Simulation summary

gas-phase reaction NbCl5(PMe3) → NbCl5 + PMe3
functional: a collision-limit estimate on CCSD(T)//PBE0-D3(BJ)
remark: not checked against measurements
log10 of the upper-bound first-order rate constant (s⁻¹) in the high-pressure limit at 200 °C: 3.8
log10 of the upper-bound first-order rate constant (s⁻¹) in the high-pressure limit at 300 °C: 6.3
log10 of the upper-bound first-order rate constant (s⁻¹) in the high-pressure limit at 400 °C: 8.0

I2(ads) → 2 I(ads) on mixed-terminated (Al/Rh) RhAl(110)
functional: harmonic transition-state theory on r2SCAN+rVV10//rev-vdW-DF2
remark: the same calculation in rev-vdW-DF2 missed its lab check on barriers; no saddle, as the path falls straight to the products; a reactant or product has no intact minimum
log10 of the site-normalized backward rate constant in s⁻¹ at unit coverages, 300 °C: 2.6

monoclinic HfO2 [P21/c], Ir on Hf's site, net spin 1 μB at charge -4 and 0 μB at charge -5, in a metastable form at charge -4
functional: HISS + one-dimensional multiphonon theory with HSE06 coupling
remark: it has rearranged away from the named sites; one charge is never the lowest (negative U); an unsure charge correction; the repulsion is overstated; such values missed their lab check badly, and real capture can be far faster
electron capture cross-section σn at 300 K via direct multiphonon emission, defect charge q = -4 before capture: 1.4e-21 cm²

F at the [1-100](11-22) STGB in hcp Ru (tilt axis [1-100], boundary plane (11-22)), 1 solute atom per 0.95 nm²
functional: r2SCAN
remark: only its sign was checked against measurements; the host has moments that may be an artifact
Rice-Wang strengthening energy per solute atom (positive = strengthening, negative = embrittling), solute in its most stable site on either fracture surface: -4.62 eV
areal change in separation energy caused by the solute, for the most favorable site on either fracture surface: -0.78 J m-2

non-crystalline Si3N4 with 4.3 surface NH2 and 4.3 surface NH per square nanometer, bis(ethylcyclopentadienyl)ruthenium adsorbed on a full inhibitor layer of methanesulfonic acid (bound by MeSO3H + NH2* → CH3SO3* + NH3; 3.4 per nm²), in-plane cell area 1.16 nm²
functional: rev-vdW-DF2//r2SCAN+rVV10
remark: not checked against measurements; one patch of a glass that a learned potential made; the slab has a lower form
E_ads of the molecule (negative = bound): -0.68 eV

Si(100) (2×1) reconstructed surface with every dimer atom capped by one H, reaction Si-H* + HfCl4 → Si-HfCl3* + HCl, in-plane cell area 1.18 nm²
functional: r2SCAN+rVV10
dTS(H–Cl) of the bond formed in the reaction: 1.36 Å
dTS(Hf–Si) of the bond formed in the reaction: 2.75 Å
Si–H separation at the saddle point for the bond that breaks: 2.24 Å
lower bound on the imaginary frequency along the reaction coordinate at the transition state: 239 cm^-1

substitutional Mo on the Pd site in amorphous Pd80Si20, sample mean, one value per site
functional: r2SCAN
remark: not checked against measurements; a learned potential made the glass; the electronic state varies in some hops; only 2 sites gave a value; sites were chosen for an easy hop of the host's atom
vacancy-mediated migration barrier into an adjacent Pd vacancy: 0.28 eV

pair of neutral Cr and Mo atoms in vacuum, lowest unrestricted SCF solution located
functional: scalar-relativistic r2SCAN
S² expectation value at an internuclear distance of 2 Å: 3.25

CHNC* → HCN* + C* on Mo(111)
functional: r2SCAN+rVV10//rev-vdW-DF2
remark: the same calculation in rev-vdW-DF2 missed its lab check
activation energy from the adsorbed reactant: 1.05 eV

180° domain wall on the (10-10) plane in wurtzite Ga0.954B0.046N, zigzag IDB*, single disorder realization, 216 sites
functional: r2SCAN+rVV10
average length of the bonds formed by Ga within a ferroelectric domain: 1.942 Å
average length of the bonds formed by B within a ferroelectric domain: 1.653 Å
average bond length of Ga at the domain wall: 1.936 Å
average bond length of B at the domain wall: 1.645 Å

gaseous SeS2, name: selenium disulfide
functional: ωB97X-D3(BJ)
charge on the Se atom from Hirshfeld population analysis (HPA): 0.25 e
Hirshfeld charge per S atom: -0.13 e

gaseous hmds⁻, singlet, anion of: bis(trimethylsilyl)aminyl radical
functional: ωB97X-D3(BJ)
distance between bonded carbon and hydrogen atoms: 1.104 Å
Si-C bond length (min.): 1.901 Å
longest Si–C bond length: 1.909 Å
distance between bonded silicon and nitrogen atoms: 1.648 Å

InGaZnO4 with an amorphous structure, O atom (bonded to 1 In, 1 Ga and 2 Zn; 2.68 Å from the defect) at an O vacancy holding one H (charge -1; as H on metal; the missing O was bonded to 1 In and 2 Zn; nearest metals Zn at 1.9 Å, In at 2.2 Å, Zn at 2.4 Å, Ga at 3.0 Å and Zn at 3.5 Å)
functional: LAK on r2SCAN geometries
remark: such values missed their lab check; a learned potential made the glass; metals trap two of the electrons, and in HSE06 such forms are almost never as stable as charge +1
electric quadrupole coupling constant C_Q of the O-17 nucleus: -2.84 MHz

hydroxylated α-cristobalite SiO2(101) (single silanols, 4.9 OH/nm²), Cl atom (in Cl2H3HfN2; bonded to Hf; one of 2 alike) of the adsorbed product of the step O-HfCl3* + N2H4 → O-HfCl2(NHNH2)* + HCl (earlier: HfCl4 binds at O-H and loses Cl as HCl), coverage 0.61 × 10¹⁴ cm⁻²
functional: r2SCAN ΔSCF on r2SCAN+rVV10 geometries
remark: not checked against measurements; the product may have lower forms
ΔEB(Cl 2p3/2) relative to Hf-bonded Cl in HfCl4 gas: -1.66 eV
Cl 2p3/2 XPS shift due to initial-state effects, relative to Hf-bound Cl in HfCl4 vapor: -1.10 eV
Cl 2p3/2 final-state shift (screening part only) vs. Hf-bonded Cl in HfCl4(g): -0.56 eV

SiH3 adsorbed on Si-terminated NiSi2(111) precovered with 3.3 acac per nm², 1.54 nm² cell, acac: acetylacetonate
functional: rev-vdW-DF2
remark: this method missed its lab check on clean surfaces; the clean surface's cell may differ in width
E_ads − E_ads(clean surface), positive if weaker: 0.18 eV

an adlayer of Cp on Sc/Si-terminated ScSi(010) (axes c < a < b), 1.6 nm² cell
functional: rev-vdW-DF2
work function Φ at 3.1 nm⁻²: 3.88 eV
mean atoms-in-molecules (Bader) net charge per adsorbate at 3.1 per square nanometre: -0.69 e
work function Φ at 3.8 nm⁻²: 4.09 eV
mean atoms-in-molecules (Bader) net charge per adsorbate at 3.8 per square nanometre: -0.66 e
work function Φ at 4.4 nm⁻²: 4.21 eV
mean atoms-in-molecules (Bader) net charge per adsorbate at 4.4 per square nanometre: -0.66 e

Si-terminated C54-TiSi2(111) with an adlayer of I atoms, slab cell with a surface area of 1.36 nm²
functional: rev-vdW-DF2
remark: the surface itself rearranges
work function Φ at 6.6 nm⁻²: 4.91 eV
mean atoms-in-molecules (Bader) net charge per adsorbate at 6.6 per square nanometre: -0.37 e
work function Φ at 7.3 nm⁻²: 4.89 eV
mean atoms-in-molecules (Bader) net charge per adsorbate at 7.3 per square nanometre: -0.37 e

substitutional Y on the Hf site with a paired O vacancy at the 180° domain boundary on the (010) plane in polar Pca2₁ HfO2, wall conserving the tetragonal pattern and polar-layer registry, q = +1 complex involving a 3-coordinate O site, at (0, 0, 0) and (0.25, -0.25, -0.25) in the paraelectric parent cell, one per 53 Å² of wall
functional: PBEsol on r2SCAN+rVV10 geometries
remark: not checked against measurements; uncorrected for its images' field, which can attract the wall; the defect changes its form as the wall passes
abs(E_domain 1 − E_domain 2) of the defect: 0.099 eV

one Rh atom on defective free-standing monolayer 1H-MoS2 (a single V_S in the upper face) under 2% biaxial tension
functional: r2SCAN+rVV10
remark: not checked against measurements
through-sheet diffusion barrier from above, starting at the landing site: 3.58 eV
energy barrier for penetration through the sheet from below, measured from the landing site: 1.86 eV

first transition state in the aqueous oxidation of the Ge-Si bond of GeF3-SiH3 (a cluster model of SiGe) by peracetic acid, 3 further explicit waters, etchant at 1 mol/L, multistep oxidation; at this point: Si-O forms, Ge-Si breaks and H transfer
functional: B3LYP-D4/C-PCM
d(Ge–Si) for the bond to the leaving group: 2.409 Å
abs(ν_imag): 34 cm^-1

W on Si's site in a stack of amorphous SiO2 between W(110) electrodes with 1.8 more O per nm², interface 1, 2.2 Å from the electrode's outer plane, site bound to 4 O, 8.8×10¹³ /cm²
functional: r2SCAN
remark: one site in one model; the defect moves or rebonds away from this site; includes another atom's leaving its site; includes a wider rearrangement of the stack; not checked against measurements
formation energy at the electrode's Fermi level (against bcc W and Si): 2.71 eV

amorphous 1:4:1 indium-gallium-zinc oxide, O atom (neighbours Ga at 1.83 Å (which has 4 O), Ga at 1.86 Å (3 O), In at 2.21 Å (6 O); 2.3 Å from the defect) at an O vacancy (charge 0; the missing O was bonded to 3 Ga; nearest metals Ga at 1.6 Å, Ga at 1.7 Å, Ga at 2.4 Å, Ga at 2.8 Å and Ga at 3.2 Å)
functional: r2SCAN
remark: not checked against measurements; a learned potential made the glass; with the core hole its sign may differ
initial-state ΔBE(O 1s) vs. the O mean in the defect-free film: 0.16 eV
ΔEB(O 1s, initial state) with respect to the same site in the defect-free cell: 0.35 eV

β-Ga2O3 (C2/m) with S on 5.56% of the O sites (3.2×10²¹ cm⁻³), periodic array of neutral dopants, site beside 3 Ga (1 of them tetrahedral), at the undoped r2SCAN lattice, no spin-orbit coupling
functional: TASK on r2SCAN geometries
remark: not checked against measurements
impurity scattering potential for electrons (rms matrix element times cell volume) at q = 0.87 Å⁻¹ and 1.74 eV from the conduction band edge: 8 eV Å³

Zr4Al3 [P6/mmm], Al antisite on the Zr site, Zr 2d site
functional: PBEsol + dilute-defect thermodynamics
remark: not checked against measurements
effective energy of formation of the defect at low temperature, stoichiometric crystal: 1.39 eV

bare CoSi2(111), ending in a Si-Co-Si trilayer, surface Si atom (bonded to 3 Co and 3 Si, and to O of the adsorbate; level with the adsorbate-free surface's top heavy atom) beside intact adsorbed AlMe2(OiPr), coverage 0.91 per nm²
functional: r2SCAN ΔSCF on r2SCAN+rVV10 geometries
remark: its lab check passed, but had no case like this; at best metastable, as a reacted form is lower
EB(Si 2p3/2) (EF = 0, calibrated to one experimental line): 99.67 eV
ΔBE(Si 2p3/2) vs. the substrate peak: 0.28 eV
Si 2p3/2 CLS in the initial-state approximation, relative to the substrate peak: 0.20 eV
core-hole screening contribution to the Si 2p3/2 BE shift relative to the substrate signal: 0.08 eV

antipolar orthorhombic (Pbca) HfO2 with Ce on 6.25% of the cation sites, clamped to the polar phase's (001) plane at -3% biaxial strain, in its own lowest orientation, one quasi-random Hf30Ce2O64 cell
functional: r2SCAN+rVV10
effective coordination number of Ce: 6.7
mean interatomic distance from Ce to its bonded neighbors: 2.251 Å
effective coordination number of Hf: 6.8
mean interatomic distance from Hf to its bonded neighbors: 2.130 Å
effective coordination number of O: 3.4
mean interatomic distance from O to its bonded neighbors: 2.133 Å

clean Co(0001), surface Co atom (bonded to H and 9 Co; level with the adsorbate-free surface's top heavy atom; one of 4 alike) beside reacted SiH3(NiPr2) (split into C6H15NSi (on Co) and 2 × H (on Co)), coverage 1.19 × 10¹⁴ cm⁻²
functional: r2SCAN ΔSCF on r2SCAN+rVV10 geometries
remark: its lab check passed, but had no case like this; other products may be lower; about the mean of a spin-split line
ΔBE(Co 2p3/2) vs. the substrate peak: -0.03 eV
Co 2p3/2 CLS in the initial-state approximation, relative to the substrate peak: -0.05 eV
core-hole screening contribution to the Co 2p3/2 BE shift relative to the substrate signal: 0.02 eV

YNi4B [P6/mmm]
functional: r2SCAN
remark: not checked against measurements
λe-ph: 0.230
electron–phonon transport coupling parameter λtr for current along a: 0.219
transport EPC constant λtr (c axis): 0.224
ω_log: 19.3 meV

gas-phase dissociative ionization e⁻ + TiCp(OH) → Ti(OH)⁺ + Cp + 2 e⁻
functional: ωB97M-V//ωB97X-D3(BJ)
remark: not checked against measurements; unsure, as CCSD(T) disagrees
thermochemical threshold at 0 K: 10.87 eV

the transition state of the gas-phase ligand exchange SiHCl3 + SiH2I2 → SiHCl2I + SiH2ClI, singlet path
functional: ωB97X-D3(BJ)
Si···Cl separation in the bond undergoing cleavage: 2.53 Å
order of the breaking silicon-chlorine bond from Mayer analysis: 0.49
Si···I separation in the bond undergoing cleavage: 2.53 Å
order of the breaking silicon-iodine bond from Mayer analysis: 0.84
r(Si–I) for the bond being formed: 2.52 Å
BO_Mayer(Si–I) of the forming bond: 0.88

deprotonation of [TiOCl2(H2O)3] to [TiOCl2(OH)(H2O)2]⁻ and H⁺ in aqueous solution
functional: ωB97M-V/SMD//B3LYP-D4 with no outer waters and a literature proton hydration energy
remark: this method missed its lab check; the method's mean absolute error on like measurements is 4.1 log units; a structure keeps a stray imaginary mode
pK_a at 25 °C: 0.9
standard Gibbs energy of reaction (ΔrG°) at 25 °C: 5.3 kJ/mol

an extra Pt atom in amorphous Pd78Cu6Si16, relaxed from the largest voids, mean over sites
functional: RPBE on r2SCAN geometries
remark: the same calculation in r2SCAN missed its lab check; a learned potential made the glass; other atoms move most in some hops; single hops understate the barrier to diffusion
lowest single-hop migration barrier: 0.71 eV